Relaxed structures from a DFT study of N on O's site near the interface of SiO2 on the polar faces of Al0.25Ga0.75N

They can include metastable forms and reference structures, such as a clean host or a free molecule. Learned potentials proposed many of the starting structures, and made any amorphous part.

A periodic cell (Al20Ga59H6N76O72Si33, charge +2, net moment 1 μB), relaxed in r2SCAN:
266
Lattice="11.4786 0 0 -0.4415 11.4701 0 0.8757 -0.6175 24.9292" pbc="T T T"
N 8.59 7.184 0.479
N 5.498 7.902 0.649
N 4.639 11.026 0.58
N 9.424 4.134 0.668
N 6.255 4.942 0.695
N 0.179 6.46 0.696
N 2.379 8.656 0.731
N 1.925 0.389 0.821
N 7.252 1.899 0.816
N 1.067 3.388 0.816
N 3.256 5.797 0.809
N 10.833 9.558 0.834
N 7.836 10.3 0.835
N 10.416 1.106 0.9
N 4.177 2.708 0.945
Ga 6.835 0.077 1.339
Ga 3.783 0.847 1.327
Ga 11.172 4.686 1.328
Ga 8.088 5.411 1.264
Ga 10.343 7.723 1.297
Ga 7.298 8.495 1.33
Ga 4.265 9.286 1.338
Al 1.102 10.07 1.32
Al 0.631 1.639 1.444
Ga 9.053 2.365 1.401
Ga 2.81 3.959 1.431
Al 5.039 6.19 1.414
Al 9.538 10.839 1.443
Ga 5.955 3.184 1.466
Ga 1.83 6.917 1.588
N 8.07 5.446 3.228
N 10.316 7.717 3.246
N 1.158 9.97 3.209
N 6.815 0.081 3.279
N 3.768 0.847 3.278
N 0.67 1.635 3.3
N 9.014 2.389 3.33
N 11.204 4.685 3.272
N 5.038 6.211 3.293
N 7.198 8.472 3.26
N 4.164 9.208 3.273
N 9.491 10.781 3.305
N 5.956 3.21 3.373
N 2.843 3.995 3.353
N 1.976 6.981 3.449
Ga 1.991 0.331 3.905
Ga 10.368 1.114 3.943
Ga 9.426 4.19 3.934
Al 6.361 4.966 3.942
Ga 8.55 7.215 3.928
Al 5.479 7.968 3.925
Ga 10.825 9.501 3.905
Ga 7.705 10.272 3.934
Ga 7.249 1.87 3.969
Ga 4.168 2.652 3.951
Ga 1.063 3.425 3.962
Al 3.311 5.715 3.99
Ga 0.144 6.449 3.988
Al 2.423 8.764 3.962
Ga 4.623 11.031 3.953
N 1.973 0.337 5.831
N 6.364 4.965 5.822
N 5.454 8.015 5.809
N 10.815 9.507 5.833
N 10.356 1.107 5.864
N 7.224 1.832 5.894
N 4.152 2.644 5.879
N 1.026 3.439 5.882
N 9.476 4.205 5.87
N 3.277 5.74 5.86
N 0.202 6.437 5.913
N 8.558 7.238 5.863
N 2.442 8.74 5.854
N 7.659 10.304 5.876
N 4.637 11.004 5.894
Al 6.804 0.084 6.505
Ga 3.734 0.839 6.503
Ga 0.649 1.617 6.502
Ga 9.014 2.389 6.475
Ga 5.933 3.179 6.511
Ga 2.812 3.942 6.493
Al 11.21 4.677 6.499
Ga 8.116 5.452 6.546
Al 1.962 6.972 6.463
Ga 10.33 7.745 6.512
Ga 7.215 8.502 6.532
Al 4.183 9.251 6.491
Ga 1.09 10.035 6.501
Ga 9.468 10.778 6.476
Ga 5.055 6.233 6.552
N 1.958 6.951 8.347
N 6.793 0.102 8.389
N 3.701 0.882 8.443
N 0.681 1.572 8.433
N 9.008 2.378 8.385
N 2.836 3.909 8.413
N 11.211 4.655 8.368
N 10.309 7.769 8.44
N 4.213 9.227 8.387
N 1.098 10.094 8.447
N 9.473 10.763 8.399
N 5.895 3.222 8.453
N 8.066 5.435 8.486
N 5.093 6.239 8.523
N 7.168 8.475 8.48
Ga 2.411 8.751 8.942
Ga 10.34 1.097 9.004
Ga 7.239 1.902 9.044
Al 4.145 2.67 8.965
Ga 0.148 6.454 8.98
Ga 7.694 10.279 9.027
Al 1.989 0.367 9.085
Ga 1.058 3.382 9.079
Ga 9.445 4.156 9.054
Ga 3.302 5.678 9.064
Ga 8.548 7.232 9.136
Ga 10.81 9.537 9.118
Ga 4.591 11.04 9.05
Al 6.35 4.944 9.165
Al 5.454 8.003 9.18
N 4.108 2.726 10.792
N 10.326 1.114 10.901
N 0.18 6.481 10.898
N 2.387 8.677 10.861
N 7.724 10.284 10.935
N 2.02 0.388 11.026
N 7.28 1.91 10.986
N 1.014 3.304 11.017
N 9.455 4.097 10.957
N 3.228 5.717 11.037
N 4.553 11.02 11.025
N 6.334 4.93 11.12
N 8.566 7.232 11.066
N 10.857 9.575 11.105
Al 1.901 6.949 11.218
N 5.37 8.073 11.156
Ga 6.817 0.105 11.526
Ga 3.834 1.004 11.542
Al 0.575 1.531 11.598
Al 9.043 2.362 11.582
Ga 5.844 3.078 11.589
Ga 11.218 4.668 11.562
Ga 1.211 10.045 11.611
Ga 9.461 10.826 11.577
Ga 2.775 3.889 11.675
Ga 8.179 5.401 11.689
Ga 7.245 8.528 11.694
Al 3.969 9.33 11.661
Ga 4.992 6.215 11.832
Ga 10.357 7.735 11.778
O 5.09 1.952 13.021
O 2.66 9.731 13.091
O 11.723 0.939 13.209
H 2.831 3.797 13.192
O 6.937 -0.104 13.292
O 9.315 2.119 13.272
O 11.376 5.15 13.298
H 10.559 7.857 13.29
O 8.675 5.241 13.407
O 7.562 8.882 13.458
O 4.958 6.09 13.66
O 9.093 11.023 13.738
Si 10.302 1.069 13.983
Si 7.512 10.378 14.031
Si 10.065 5.237 14.221
Si 5.198 2.265 14.63
O 3.215 7.704 14.71
Si 2.942 9.287 14.676
O 6.355 3.42 14.774
O 4.329 10.062 14.906
Si 4.105 6.365 15.002
O 3.706 2.677 15.095
O 10.049 6.555 15.203
O 10.134 3.998 15.25
O 2.983 5.209 15.257
O 5.635 1.02 15.542
O 10.612 1.446 15.522
O 6.902 10.429 15.538
O 1.137 3.224 15.679
O 1.733 9.606 15.707
Si 2.679 3.71 15.793
Si 5.369 10.914 15.802
O 7.706 5.563 15.919
Si 11.053 2.946 16.024
Si 7.091 4.046 16.089
Si 8.882 6.658 16.298
O 5 6.561 16.384
O 8.498 8.24 16.517
O 10.704 9.737 16.531
O 8.111 2.981 16.762
Si 0.752 9.408 16.995
O 5.894 4.234 17.174
Si 9.302 9.411 17.306
O 4.899 10.598 17.307
O 3.011 3.688 17.359
O 10.616 3.061 17.594
O 0.776 7.888 17.624
O 8.42 10.736 17.642
Si 5.533 5.721 17.702
O 9.406 6.192 17.766
Si 9.061 2.951 18.088
O 1.228 10.478 18.145
O 6.855 6.234 18.56
Si 3.021 4.587 18.675
O 1.698 5.531 18.716
Si 5.291 -0.296 18.798
O 4.313 5.568 18.755
O 9.772 8.925 18.794
O 4.338 1.016 18.927
O 8.915 1.575 18.91
Si 8.385 5.752 18.94
Si 8.356 0.074 18.972
Si 1.245 7.062 18.95
O 8.558 4.144 19.084
O 6.774 0.151 19.187
O 2.568 7.88 19.416
Si 1.494 -0.421 19.66
O 4.357 9.913 19.718
O 3.121 3.449 19.818
O 1.968 1.102 19.889
Si 3.402 1.866 19.956
O 11.586 6.962 20.138
Si 9.807 9.836 20.139
O 11.007 10.911 20.139
O 8.909 6.444 20.317
Si 3.13 9.075 20.315
O 8.471 10.72 20.267
O 1.933 10.111 20.662
Si 10.214 7.138 20.973
O 9.978 8.711 21.278
O 4.176 1.82 21.376
O 3.486 8.361 21.748
O 5.977 0.053 22.244
Si 5.161 1.393 22.544
O 10.244 6.492 22.534
O 1.202 7.467 23.039
Si 2.532 8.351 23.022
O 6.006 2.671 23.172
O 5.898 8.517 23.162
O 8.898 4.053 23.297
O 11.578 4.209 23.307
O 2.754 5.066 23.268
O 1.577 0.749 23.414
O 10.258 1.854 23.381
O 5.304 5.901 23.396
O 7.61 6.158 23.368
O 8.636 8.29 23.548
Ga 5.994 10.327 23.505
Ga 1.046 5.699 23.618
O 2.371 9.846 23.585
O 10.36 10.269 23.593
O 7.747 10.819 23.564
O 4.139 0.82 23.734
Ga 7.144 4.02 23.699
Si 9.13 6.756 23.667
Si 10.285 3.397 23.785
Si 6.334 7.143 23.8
Ga 11.326 0.512 23.854
Si 2.811 -0.051 23.997
Si 8.887 9.815 23.997
Si 3.881 5.739 24.119
N 3.398 7.53 24.376
H 8.155 1.248 24.721
H 1.961 2.764 24.72
H 11.635 8.998 24.741
H 5.103 2.165 24.861

A periodic cell (Al20Ga59H6N76O72Si33, charge +4, net moment 1 μB), relaxed in r2SCAN:
266
Lattice="11.4786 0 0 -0.4415 11.4701 0 0.8757 -0.6175 24.9292" pbc="T T T"
N 8.573 7.18 0.48
N 5.477 7.898 0.647
N 4.632 11.009 0.568
N 9.408 4.13 0.674
N 6.235 4.939 0.712
N 0.168 6.448 0.704
N 1.911 0.355 0.83
N 7.239 1.893 0.818
N 1.055 3.372 0.823
N 3.24 5.786 0.844
N 2.398 8.651 0.798
N 10.814 9.542 0.835
N 7.821 10.295 0.832
N 10.407 1.104 0.91
N 4.156 2.694 0.95
Ga 8.067 5.406 1.246
Ga 6.811 0.064 1.31
Ga 3.772 0.824 1.296
Ga 11.164 4.68 1.312
Ga 10.329 7.707 1.277
Ga 7.264 8.491 1.306
Ga 4.189 9.263 1.308
Al 1.108 10.011 1.296
Al 0.63 1.619 1.435
Ga 9.039 2.359 1.386
Ga 2.798 3.965 1.42
Al 5.014 6.189 1.411
Al 9.529 10.828 1.425
Ga 5.937 3.176 1.451
Ga 1.819 6.956 1.571
N 8.057 5.434 3.231
N 1.141 9.952 3.221
N 6.802 0.071 3.274
N 3.756 0.83 3.275
N 0.659 1.619 3.305
N 9 2.377 3.332
N 11.191 4.67 3.279
N 5.025 6.202 3.304
N 10.304 7.7 3.251
N 7.188 8.46 3.256
N 4.158 9.199 3.293
N 9.48 10.768 3.303
N 5.94 3.196 3.375
N 2.831 3.976 3.362
N 1.959 6.963 3.467
Ga 1.98 0.309 3.871
Ga 10.354 1.101 3.911
Ga 7.234 1.856 3.94
Ga 4.152 2.632 3.922
Ga 1.053 3.41 3.937
Ga 9.413 4.179 3.905
Al 6.345 4.954 3.917
Ga 8.536 7.204 3.9
Al 5.464 7.962 3.9
Al 2.417 8.744 3.94
Ga 10.814 9.484 3.877
Ga 7.69 10.26 3.895
Ga 4.611 11.009 3.922
Al 3.294 5.703 3.967
Ga 0.138 6.435 3.967
N 1.957 0.32 5.829
N 6.35 4.946 5.818
N 5.444 7.995 5.806
N 10.792 9.486 5.837
N 10.34 1.09 5.858
N 7.214 1.819 5.889
N 4.138 2.623 5.879
N 1.014 3.421 5.88
N 9.462 4.188 5.867
N 3.266 5.718 5.863
N 0.186 6.419 5.934
N 8.542 7.222 5.869
N 2.429 8.719 5.862
N 7.646 10.288 5.867
N 4.625 10.99 5.895
Ga 9.001 2.373 6.44
Al 1.954 6.951 6.43
Ga 1.076 10.013 6.445
Ga 9.447 10.767 6.434
Al 6.792 0.07 6.466
Ga 3.722 0.817 6.463
Ga 0.631 1.602 6.46
Ga 5.92 3.159 6.471
Ga 2.8 3.919 6.455
Al 11.194 4.65 6.467
Ga 8.101 5.428 6.502
Ga 5.044 6.217 6.511
Ga 10.311 7.725 6.477
Ga 7.196 8.493 6.488
Al 4.173 9.234 6.452
N 6.787 0.085 8.373
N 3.68 0.851 8.444
N 0.654 1.558 8.421
N 8.999 2.367 8.376
N 5.881 3.202 8.442
N 2.823 3.881 8.408
N 11.198 4.622 8.367
N 1.956 6.924 8.357
N 4.201 9.202 8.37
N 1.073 10.062 8.425
N 9.451 10.752 8.396
N 8.05 5.41 8.475
N 5.083 6.22 8.517
N 10.286 7.743 8.475
N 7.142 8.467 8.469
Al 4.138 2.643 8.914
Ga 0.154 6.412 8.888
Ga 2.404 8.742 8.893
Al 1.948 0.337 9.011
Ga 10.32 1.087 8.976
Ga 7.231 1.887 8.997
Ga 1.054 3.353 9.042
Ga 9.426 4.137 9.024
Ga 3.31 5.638 9.022
Ga 10.794 9.542 9.026
Ga 7.672 10.264 8.999
Ga 4.59 11.009 8.982
Al 6.331 4.922 9.123
Ga 8.478 7.205 9.055
Al 5.436 7.981 9.149
N 4.111 2.671 10.774
N 2.379 8.66 10.829
N 10.313 1.089 10.899
N 0.186 6.453 10.874
N 7.7 10.272 10.927
N 1.95 0.336 10.966
N 7.288 1.899 10.952
N 1.009 3.286 11.035
N 9.448 4.1 10.96
N 3.228 5.671 11.05
N 4.548 10.986 10.992
N 6.323 4.918 11.102
Al 1.925 6.929 11.126
N 8.507 7.215 11.059
N 5.359 8.051 11.165
N 10.83 9.53 11.182
Ga 3.752 0.912 11.32
Ga 10.308 7.706 11.293
Ga 6.795 0.11 11.49
Ga 5.86 3.063 11.533
Ga 11.214 4.643 11.531
Al 0.556 1.503 11.577
Al 9.037 2.349 11.556
Al 3.959 9.305 11.629
Ga 1.213 10.006 11.595
Ga 9.418 10.822 11.568
Ga 2.79 3.837 11.651
Ga 8.145 5.368 11.657
Ga 7.203 8.553 11.713
Ga 4.989 6.197 11.824
O 5.209 2.106 13.048
O 2.637 9.737 13.055
O 11.739 0.972 13.217
O 6.927 -0.012 13.271
O 9.368 2.226 13.265
O 11.346 5.233 13.279
O 8.646 5.341 13.418
O 7.558 8.963 13.474
O 4.951 6.053 13.668
O 9.069 11.107 13.763
H 3.352 3.094 13.895
Si 10.315 1.13 13.976
Si 7.48 10.471 14.038
Si 10.029 5.183 14.163
Si 5.357 2.366 14.608
O 3.362 7.838 14.71
Si 2.951 9.389 14.655
O 3.667 2.932 14.845
O 6.43 3.539 14.846
O 4.257 10.293 14.865
Si 4.141 6.449 15.001
O 2.888 5.38 15.22
O 10.053 6.66 15.186
O 10.167 4.118 15.332
O 10.633 1.536 15.513
H 10.922 6.924 15.535
O 6.846 10.559 15.537
O 5.548 1.172 15.632
O 1.141 3.337 15.745
O 1.71 9.614 15.668
Si 2.629 3.923 15.836
Si 5.314 11.032 15.835
O 7.758 5.639 15.882
Si 11.053 2.997 16.087
Si 7.159 4.118 16.174
O 5.019 6.557 16.394
Si 8.796 6.764 16.386
O 8.492 8.339 16.504
O 10.719 9.737 16.495
O 8.189 3.049 16.794
Si 0.771 9.433 16.997
O 3.216 3.788 17.291
O 5.989 4.305 17.262
Si 9.328 9.507 17.324
O 4.851 10.647 17.31
O 10.645 3.099 17.649
O 0.775 7.874 17.557
O 8.466 10.836 17.633
Si 5.572 5.792 17.755
O 9.447 6.253 17.756
O 1.243 10.494 18.128
Si 9.089 2.994 18.167
O 6.926 6.351 18.519
O 1.762 5.555 18.608
Si 3.095 4.63 18.685
Si 5.287 -0.297 18.837
O 4.373 5.626 18.814
O 9.787 8.97 18.779
Si 1.261 7.073 18.927
Si 8.373 0.106 19.009
O 4.365 1.032 18.958
O 8.904 1.626 18.97
Si 8.431 5.835 18.983
O 8.59 4.228 19.103
O 6.79 0.139 19.16
O 2.55 7.927 19.383
Si 1.513 -0.388 19.656
O 4.358 9.899 19.718
O 1.976 1.14 19.85
O 3.144 3.455 19.763
Si 3.419 1.873 19.99
O 11.451 -0.498 20.078
O 11.588 6.915 20.077
Si 9.847 9.865 20.151
O 8.938 6.55 20.317
O 8.49 10.722 20.271
Si 3.124 9.08 20.355
O 1.94 10.147 20.648
Si 10.281 7.158 21.014
O 10.107 8.745 21.264
O 4.158 1.842 21.412
O 3.469 8.35 21.753
O 5.954 0.026 22.213
O 10.235 6.475 22.523
Si 5.153 1.365 22.572
O 1.199 7.408 22.948
Si 2.564 8.248 23.089
O 5.978 8.485 23.087
O 6.002 2.633 23.196
O 8.851 4.04 23.314
O 11.545 4.228 23.312
O 2.78 4.984 23.295
O 1.584 0.705 23.405
O 10.257 1.863 23.376
O 5.343 5.775 23.433
O 7.61 6.18 23.367
O 8.708 8.307 23.517
Ga 5.981 10.285 23.479
Ga 1.092 5.677 23.619
O 2.344 9.771 23.615
O 10.348 10.301 23.594
O 7.727 10.816 23.559
O 4.135 0.753 23.741
Ga 7.078 4.063 23.701
Si 9.124 6.764 23.666
Si 10.257 3.408 23.783
Si 6.285 7.113 23.797
Ga 11.331 0.532 23.86
Si 2.8 -0.121 24
Si 8.881 9.826 23.993
Si 3.871 5.748 24.14
N 3.483 7.467 24.349
H 8.135 1.252 24.722
H 1.96 2.755 24.727
H 11.624 8.982 24.74
H 5.088 2.162 24.866

A periodic cell (Al20Ga59H6N76O72Si33, charge +3, net moment 2 μB), relaxed in r2SCAN:
266
Lattice="11.4786 0 0 -0.4415 11.4701 0 0.8757 -0.6175 24.9292" pbc="T T T"
N 8.593 7.185 0.481
N 4.641 11.028 0.585
N 9.426 4.135 0.678
N 6.256 4.944 0.703
N 0.181 6.46 0.707
N 5.5 7.904 0.655
N 2.381 8.657 0.738
N 1.928 0.391 0.827
N 7.255 1.901 0.824
N 1.069 3.39 0.825
N 3.257 5.799 0.817
N 10.835 9.559 0.842
N 7.838 10.3 0.84
N 10.418 1.108 0.909
N 4.179 2.71 0.952
Ga 6.837 0.078 1.338
Ga 3.785 0.849 1.327
Ga 11.174 4.688 1.333
Ga 8.09 5.413 1.265
Ga 10.344 7.724 1.298
Ga 7.3 8.496 1.33
Ga 4.266 9.288 1.338
Al 1.105 10.072 1.322
Al 0.634 1.641 1.447
Ga 9.056 2.366 1.404
Ga 2.812 3.962 1.435
Al 5.041 6.193 1.417
Al 9.54 10.841 1.446
Ga 5.958 3.186 1.469
Ga 1.832 6.92 1.594
N 8.073 5.448 3.235
N 1.16 9.973 3.217
N 6.818 0.083 3.285
N 3.771 0.85 3.285
N 0.672 1.637 3.309
N 9.017 2.392 3.34
N 11.206 4.687 3.283
N 5.04 6.213 3.301
N 10.319 7.719 3.253
N 7.202 8.474 3.265
N 4.166 9.21 3.279
N 9.494 10.784 3.312
N 5.958 3.212 3.381
N 2.845 3.997 3.362
N 1.978 6.983 3.458
Ga 1.994 0.333 3.904
Ga 10.37 1.116 3.943
Ga 4.17 2.654 3.95
Ga 9.429 4.193 3.934
Al 6.364 4.968 3.942
Ga 8.553 7.218 3.927
Al 5.482 7.971 3.924
Ga 10.828 9.503 3.904
Ga 7.707 10.274 3.932
Ga 7.251 1.871 3.968
Ga 1.066 3.427 3.964
Al 3.314 5.718 3.991
Ga 0.147 6.452 3.99
Al 2.426 8.767 3.963
Ga 4.626 11.033 3.951
N 1.976 0.34 5.838
N 6.367 4.968 5.829
N 5.458 8.018 5.814
N 10.818 9.51 5.839
N 10.358 1.11 5.872
N 7.229 1.836 5.901
N 4.155 2.647 5.885
N 1.029 3.442 5.892
N 9.479 4.209 5.879
N 3.28 5.743 5.868
N 0.205 6.441 5.923
N 8.562 7.242 5.871
N 2.445 8.742 5.862
N 7.663 10.306 5.882
N 4.64 11.008 5.9
Al 6.807 0.086 6.502
Ga 3.738 0.841 6.499
Ga 0.652 1.618 6.498
Ga 9.017 2.392 6.472
Ga 5.937 3.18 6.505
Ga 2.817 3.943 6.487
Al 11.213 4.682 6.498
Ga 8.12 5.456 6.54
Ga 5.059 6.238 6.545
Al 1.965 6.976 6.462
Ga 10.333 7.749 6.51
Ga 7.218 8.506 6.527
Al 4.186 9.255 6.489
Ga 1.093 10.038 6.499
Ga 9.47 10.781 6.473
N 6.798 0.104 8.393
N 3.705 0.886 8.448
N 0.682 1.574 8.439
N 9.013 2.383 8.393
N 2.838 3.912 8.418
N 11.213 4.662 8.38
N 1.96 6.956 8.358
N 10.313 7.775 8.449
N 4.217 9.231 8.39
N 9.477 10.767 8.405
N 5.898 3.224 8.457
N 8.07 5.44 8.492
N 5.097 6.242 8.526
N 7.172 8.479 8.486
N 1.101 10.098 8.452
Ga 2.416 8.761 8.941
Ga 10.343 1.099 9.005
Ga 7.242 1.903 9.039
Al 4.151 2.67 8.959
Ga 9.444 4.161 9.046
Ga 0.153 6.462 8.977
Ga 7.699 10.283 9.025
Ga 4.594 11.043 9.046
Al 1.993 0.37 9.084
Ga 1.063 3.38 9.062
Ga 3.308 5.683 9.052
Ga 8.551 7.239 9.129
Ga 10.816 9.544 9.118
Al 6.351 4.946 9.154
Al 5.456 8.007 9.177
N 4.102 2.738 10.796
N 10.325 1.117 10.907
N 0.181 6.492 10.906
N 2.392 8.686 10.863
N 7.728 10.287 10.937
N 2.021 0.398 11.03
N 7.282 1.914 10.986
N 1.003 3.308 11.017
N 9.469 4.098 10.967
N 3.232 5.722 11.041
N 4.556 11.026 11.023
N 6.34 4.931 11.119
N 8.568 7.24 11.07
N 10.861 9.586 11.117
Al 1.907 6.963 11.215
N 5.371 8.077 11.162
Ga 6.814 0.108 11.525
Ga 3.835 1.004 11.547
Al 0.573 1.527 11.605
Al 9.038 2.357 11.596
Ga 5.85 3.079 11.59
Ga 2.779 3.902 11.634
Ga 11.23 4.683 11.559
Ga 1.219 10.055 11.625
Ga 9.457 10.83 11.594
Ga 8.164 5.423 11.674
Ga 7.238 8.541 11.7
Al 3.969 9.34 11.665
Ga 4.996 6.227 11.835
Ga 10.36 7.749 11.772
O 5.09 1.942 13.005
O 2.652 9.755 13.087
O 11.723 0.939 13.216
H 2.731 3.799 13.177
O 6.943 -0.094 13.289
O 9.325 2.129 13.284
O 11.387 5.131 13.303
H 10.535 7.854 13.294
O 8.712 5.187 13.383
O 7.56 8.89 13.462
O 4.964 6.058 13.656
O 9.091 11.028 13.74
Si 10.304 1.07 13.996
Si 7.507 10.387 14.041
Si 10.095 5.219 14.245
Si 5.19 2.259 14.617
O 3.215 7.697 14.649
Si 2.939 9.282 14.668
O 6.356 3.403 14.761
O 4.335 10.042 14.891
O 3.687 2.698 15.035
Si 4.093 6.359 14.986
O 2.955 5.21 15.219
O 10.032 6.561 15.175
O 10.151 3.998 15.276
O 5.593 1.012 15.537
O 10.613 1.442 15.533
O 6.89 10.444 15.542
O 1.138 3.215 15.7
O 1.737 9.586 15.704
Si 2.676 3.715 15.786
Si 5.348 10.908 15.807
O 7.705 5.558 15.858
Si 11.059 2.931 16.056
Si 7.089 4.041 16.075
Si 8.862 6.66 16.284
O 4.973 6.553 16.373
O 8.494 8.241 16.498
O 10.708 9.722 16.521
O 8.116 2.987 16.75
Si 0.754 9.395 16.997
O 5.896 4.241 17.155
O 3.056 3.699 17.335
Si 9.305 9.407 17.3
O 4.865 10.586 17.302
O 10.608 3.051 17.615
O 0.776 7.874 17.619
O 8.428 10.735 17.63
Si 5.524 5.722 17.695
O 9.393 6.172 17.736
Si 9.046 2.945 18.095
O 1.232 10.469 18.139
O 6.856 6.244 18.525
Si 3.026 4.579 18.67
O 1.7 5.517 18.69
Si 5.275 -0.312 18.8
O 4.319 5.56 18.76
O 9.765 8.909 18.784
O 4.336 1.007 18.929
O 8.889 1.568 18.906
Si 8.379 5.751 18.929
Si 1.245 7.046 18.946
Si 8.349 0.059 18.966
O 8.539 4.143 19.079
O 6.767 0.121 19.167
O 2.569 7.858 19.414
Si 1.49 -0.435 19.657
O 4.342 9.901 19.719
O 3.107 3.433 19.8
O 1.97 1.084 19.897
Si 3.4 1.853 19.962
O 11.584 6.939 20.13
Si 9.803 9.825 20.13
O 10.996 10.906 20.116
O 8.908 6.447 20.297
Si 3.119 9.057 20.318
O 8.464 10.704 20.257
O 1.913 10.083 20.659
Si 10.215 7.129 20.968
O 9.987 8.703 21.269
O 4.178 1.827 21.379
O 3.476 8.348 21.752
O 5.978 0.058 22.244
Si 5.161 1.397 22.549
O 10.237 6.483 22.525
Si 2.526 8.349 23.03
O 1.194 7.467 23.054
O 6.005 2.675 23.18
O 5.896 8.519 23.167
O 8.9 4.06 23.311
O 11.58 4.208 23.318
O 2.755 5.065 23.275
O 1.577 0.752 23.423
O 10.253 1.854 23.393
O 5.304 5.901 23.404
O 7.608 6.16 23.371
O 8.643 8.29 23.549
Ga 5.995 10.33 23.503
Ga 1.049 5.697 23.626
O 2.372 9.847 23.59
O 10.363 10.27 23.6
O 7.748 10.82 23.571
O 4.14 0.821 23.738
Ga 7.143 4.024 23.703
Si 9.13 6.755 23.666
Si 10.286 3.399 23.793
Si 6.333 7.145 23.804
Ga 11.326 0.514 23.859
Si 2.812 -0.05 24.001
Si 8.889 9.815 24
Si 3.882 5.739 24.125
N 3.396 7.53 24.382
H 8.158 1.252 24.729
H 1.963 2.766 24.729
H 11.636 8.999 24.748
H 5.106 2.169 24.868
